Calculated properties

Formula, Symmetry, System, Functional, [01-10] lateral strain at a longitudinal tensile strain of 15% [%], [01-10] lateral strain at a longitudinal tensile strain of 17.5% [%], [01-10] lateral strain at a longitudinal tensile strain of 20% [%], [01-10] lateral strain at a longitudinal tensile strain of 22.5% [%], [01-10] lateral strain at a longitudinal tensile strain of 24.2% [%], [01-10] lateral strain at a longitudinal tensile strain of 25% [%]
aluminium nitride, "P63mc, hexagonal", "wurtzite, uniaxial tension along [2-1-13], all other stress components relaxed", r2SCAN, -1.5, -1.5, -1.4, -1.3, -1.1, -1.0